{"compound": "a single Ir adatom at a B step (with a triangular microfacet) of Pd(111)", "method": "PBEsol", "remark": "the same calculation in r2SCAN+rVV10 missed its lab check on metal adatoms; the adatom is metastable, as it's lower once it enters or rearranges the surface; the program warned about an electronic state", "adsorption energy at the step's foot, from the free atom (negative if bound) [eV]": -6.388}
{"compound": "single Mg adatom at a triangular-microfacet step edge (B step) on the (111) face of Cu", "method": "r2SCAN+rVV10", "remark": "this method missed its lab check on metal adatoms", "adsorption energy at the step's foot, from the free atom (negative if bound) [eV]": -2.641}
{"compound": "single Zr adatom at a triangular-microfacet step edge (B step) on the (111) face of Ir", "method": "RPBE", "remark": "the same calculation in r2SCAN+rVV10 missed its lab check on metal adatoms", "adsorption energy at the step's foot, from the free atom (negative if bound) [eV]": -7.983}
{"compound": "a single Bi adatom at an A step (with a square microfacet) of Rh(111)", "method": "PBEsol", "remark": "the same calculation in r2SCAN+rVV10 missed its lab check on metal adatoms", "adsorption energy at the step's foot, from the free atom (negative if bound) [eV]": -5.602}
{"compound": "lone Au adatom at a step of Ni(100) whose edge runs along a close-packed row", "method": "RPBE", "remark": "the same calculation in r2SCAN+rVV10 missed its lab check on metal adatoms", "adsorption energy at the step's foot, from the free atom (negative if bound) [eV]": -3.023}